DFT results

PBEsol gives Al2YSc3O9 (P3m1) a ΔH$_f$ of -3.19 eV per atom.